Within transition-state theory on optB88-vdW//r²SCAN+rVV10, the reaction ZrCl4 → ZrCl3* + Cl* at a full inhibitor layer of aniline (bound by aniline → C6H6N* + ½ H2; 4.5 per nm²) on TiN (100), bare (1.78 nm² cell, gas at 10 Pa) (remark: not checked against measurements; from a constrained structure, not a true saddle; other bonds change too; the inhibitors move aside, over an unknown barrier; the top may be a constrained point on the way into the layer; with estimated vibrations) is found to have a log10 of the first-order rate constant for reaction of the adsorbed species, in s⁻¹, at 250 °C of -2.6.

The reaction MoO2(acac)2 → C10H13MoO6* + H* (by C-H scission; MoO2(acac)2 = bis(acetylacetonato)dioxomolybdenum) at a full inhibitor layer of butanethiol (bound by BuSH → C4H9S* + ½ H2; 6.1 per nm²) on bare (110) face of tungsten (1.48 nm² cell, gas at 10 Pa) was studied in transition-state theory on rev-vdW-DF2//r²SCAN+rVV10 (remark: not checked against measurements; from a constrained structure, not a true saddle; with estimated vibrations), where its log10 of the first-order rate constant for reaction of the adsorbed species, in s⁻¹, at 250 °C equals -52.2.